{"compound": "Sr2SmSbO6", "space_group": "P21/c", "system": "at 600 K", "method": "r²SCAN", "lattice thermal conductivity within one 100 nm grain (a) [W/(m K)]": 1.5, "lattice thermal conductivity within one 100 nm grain (b) [W/(m K)]": 1.5, "lattice thermal conductivity within one 100 nm grain (c) [W/(m K)]": 1.4}
{"compound": "Sr4Fe4O11", "space_group": "#65", "system": "at 600 K", "method": "r²SCAN+U", "lattice thermal conductivity within one 100 nm grain (a) [W/(m K)]": 1.9, "lattice thermal conductivity within one 100 nm grain (b) [W/(m K)]": 1.8, "lattice thermal conductivity within one 100 nm grain (c) [W/(m K)]": 1.9}
{"compound": "Mo2O3", "space_group": "R-3c", "system": "at 300 K", "method": "r²SCAN+U", "lattice thermal conductivity within one 100 nm grain (a) [W/(m K)]": 12, "lattice thermal conductivity within one 100 nm grain (b) [W/(m K)]": 12, "lattice thermal conductivity within one 100 nm grain (c) [W/(m K)]": 19}
{"compound": "Nb21S8", "space_group": "#87", "system": "at 600 K", "method": "r²SCAN", "remark": "metallic, and in good metals electrons carry most of the heat; the lattice part leaves out scattering by electrons, so may be too high", "lattice thermal conductivity within one 100 nm grain (a) [W/(m K)]": 1.8, "lattice thermal conductivity within one 100 nm grain (b) [W/(m K)]": 1.8, "lattice thermal conductivity within one 100 nm grain (c) [W/(m K)]": 5.7}
{"compound": "LaEuI4", "space_group": "C2/c", "system": "at 300 K", "method": "r²SCAN+rVV10", "lattice thermal conductivity within one 100 nm grain (a) [W/(m K)]": 0.74, "lattice thermal conductivity within one 100 nm grain (b) [W/(m K)]": 0.44, "lattice thermal conductivity within one 100 nm grain (c) [W/(m K)]": 0.67}
{"compound": "orthorhombic Ga2Se3", "space_group": "#44", "system": "at 300 K", "method": "r²SCAN+rVV10", "lattice thermal conductivity within one 100 nm grain (a) [W/(m K)]": 7.8, "lattice thermal conductivity within one 100 nm grain (b) [W/(m K)]": 3.2, "lattice thermal conductivity within one 100 nm grain (c) [W/(m K)]": 2.8}
{"compound": "GeP2Se6", "space_group": "#146", "system": "at 600 K", "method": "r²SCAN+rVV10", "lattice thermal conductivity within one 100 nm grain (a) [W/(m K)]": 1.4, "lattice thermal conductivity within one 100 nm grain (b) [W/(m K)]": 1.4, "lattice thermal conductivity within one 100 nm grain (c) [W/(m K)]": 0.37}
{"compound": "Zr3NiO", "space_group": "Cmcm", "system": "at 600 K", "method": "r²SCAN", "remark": "metallic, and in good metals electrons carry most of the heat; by r2SCAN, their part is 11 W/(m K) at 300 K; the lattice part leaves out scattering by electrons, so may be too high", "lattice thermal conductivity within one 100 nm grain (a) [W/(m K)]": 3.5, "lattice thermal conductivity within one 100 nm grain (b) [W/(m K)]": 2.2, "lattice thermal conductivity within one 100 nm grain (c) [W/(m K)]": 2.8}
{"compound": "Sr2ScAlO5", "space_group": "#36", "system": "at 600 K", "method": "r²SCAN", "lattice thermal conductivity within one 100 nm grain (a) [W/(m K)]": 4.1, "lattice thermal conductivity within one 100 nm grain (b) [W/(m K)]": 1.5, "lattice thermal conductivity within one 100 nm grain (c) [W/(m K)]": 1.5}
{"compound": "orthorhombic BaSi2", "system": "at 300 K", "method": "r²SCAN", "lattice thermal conductivity within one 100 nm grain (a) [W/(m K)]": 0.89, "lattice thermal conductivity within one 100 nm grain (b) [W/(m K)]": 1.1, "lattice thermal conductivity within one 100 nm grain (c) [W/(m K)]": 0.96}
{"compound": "Ba2SrIn2O6", "space_group": "#139", "system": "at 300 K", "method": "r²SCAN", "lattice thermal conductivity within one 100 nm grain (a) [W/(m K)]": 2.3, "lattice thermal conductivity within one 100 nm grain (b) [W/(m K)]": 2.3, "lattice thermal conductivity within one 100 nm grain (c) [W/(m K)]": 1.2}
{"compound": "LaInTe2", "space_group": "#38", "system": "at 300 K", "method": "r²SCAN+rVV10", "lattice thermal conductivity within one 100 nm grain (a) [W/(m K)]": 1.4, "lattice thermal conductivity within one 100 nm grain (b) [W/(m K)]": 1.6, "lattice thermal conductivity within one 100 nm grain (c) [W/(m K)]": 0.64}